A Mg atom occupying a B lattice site next to a B-on-N antisite in h-boron nitride (P63/mmc, no. 194) (at the measured lattice, charge +2, spin 1/2, about Cs symmetry, nucleus: N with 4 B at 1.53 to 1.62 Å, 1.62 Å from the atom with the most spin) was studied in HSE06, where its principal component of A(¹⁴N) with the smallest absolute value equals 8.22 MHz, its ¹⁴N HFC principal value Aii (second largest in magnitude) equals 8.25 MHz, its principal ¹⁴N hyperfine coupling constant of largest magnitude equals 13.2 MHz and its core polarisation term of the ¹⁴N isotropic HFCC equals -0.76 MHz.
Ge on Ga's site next to Mn on Ga's site in wurtzite GaN (P63mc) (charge +1, spin 2, about C1 symmetry, nucleus: N with 1 Mn at 1.92 Å and 3 Ga at 1.97 Å, 1.92 Å from the atom with the most spin) was studied in HSE06, where its principal component of A(¹⁴N) with the smallest absolute value equals -1.85 MHz, its ¹⁴N HFC principal value Aii (second largest in magnitude) equals -1.88 MHz, its principal ¹⁴N hyperfine coupling constant of largest magnitude equals -7.32 MHz and its core polarisation term of the ¹⁴N isotropic HFCC equals 1.46 MHz.
Within HSE06, Mg on Al's site next to Ti on Al's site in wurtzite AlN (P63mc) (charge -1, spin 1/2, about Cs symmetry, nucleus: N with 3 Al at 1.87 Å and 1 Ti at 2.09 Å, 2.09 Å from the atom with the most spin) is found to have a principal component of A(¹⁴N) with the smallest absolute value of -0.66 MHz, a ¹⁴N HFC principal value Aii (second largest in magnitude) of -4.14 MHz, a principal ¹⁴N hyperfine coupling constant of largest magnitude of -4.36 MHz and a core polarisation term of the ¹⁴N isotropic HFCC of -0.32 MHz.